First-principles data

crystal  symmetry  case  method  average phonon linewidth-to-frequency ratio at 300 K from the HSE06 Boltzmann transport equation with the mass of one element altered [%]  off-diagonal share of the phonon thermal conductivity at 300 K in an HSE06 BTE calculation with the mass of one atomic species changed [%]  four-phonon scattering fraction for heat-carrying phonons at 300 K (BTE, HSE06, one element's mass changed) [%]  50% heat accumulation mean free path Λ50 at 300 K from the Boltzmann transport equation (HSE06, mass substitution on one element) [nm]
AgHf4N3  R-3m  temperature: 300, mass of: N, mass: 56.0  Boltzmann equation in the hybrid HSE06, with N's mass set to 56  1.80  2.25  12.7  15.1